Computed values

Compound, Case, Method, Remark, Result
O interstitial near the o-Hf₀.₅Zr₀.₅O₂(100)/a-SiO₂ interface, "located 0.8 Å inside the amorphous SiO₂ layer from interface 2, coordinated by 1 O + 1 Si at charge +2 and by 1 Hf + 2 Si at charge -2", HISS, one site in one model; the same calculation in HSE06 missed its lab check, position of the +1/0 level above the valence-band top of orthorhombic Hf₀.₅Zr₀.₅O₂ 2.02 eV
H interstitial near the o-Hf₀.₅Zr₀.₅O₂(100)/a-Al₂O₃ interface, "d = 0.1 Å from interface 1 into a-Al₂O₃, bonding: 1 O (q = +1), 2 Al (q = -1)", HSE, one site in one model; its depth differs with its charge; this method missed its lab check, "position of the +1/-1 level above the valence-band top of orthorhombic Hf₀.₅Zr₀.₅O₂ 4.06 eV; ε(+1/-1) below the CBM of orthorhombic Hf₀.₅Zr₀.₅O₂ 1.51 eV; Et − Ev (+1/-1), a-Al₂O₃ 3.72 eV; EC − Et (+1/-1, a-Al₂O₃) 1.72 eV"